First-principles data

r2SCAN meta-GGA run on LaYRe₂CSi₂ (Cm) finished: density = 8.735 g/cm³, mean distance to the nearest neighbour = 2.303 Å, lattice constant a = 11.15 Å, lattice constant b = 4.074 Å, lattice constant c = 7.142 Å, β of the conventional cell = 128.5 °
r2SCAN meta-GGA run on copper telluride (CuTe) (P4₂/mnm) finished: density = 6.303 g/cm³, mean distance to the nearest neighbour = 2.535 Å, lattice constant a = 6.854 Å, lattice constant c = 4.287 Å, mean distance from the Cu site to its 4 nearest neighbours = 2.537 Å; vs experiment: CuTe (orthorhombic, Pmmn): density = 7.09 g/cm³ (298 K)
r2SCAN meta-GGA run on strontium calcium fluoride (SrCaF₄) (Cmcm) finished: density = 3.173 g/cm³, mean distance to the nearest neighbour = 2.281 Å, lattice constant a = 4.209 Å, lattice constant b = 17.28 Å, lattice constant c = 5.863 Å, mean distance from the Ca site to its 6 nearest neighbours = 2.241 Å
rev-vdW-DF2 run on tungsten vanadium sulfide (W₃VS₈) (P6̄m2) finished: density = 6.690 g/cm³, mean distance to the nearest neighbour = 2.400 Å, lattice constant a = 3.172 Å, lattice constant c = 24.47 Å, mean distance from the S site to its 3 nearest neighbours = 2.400 Å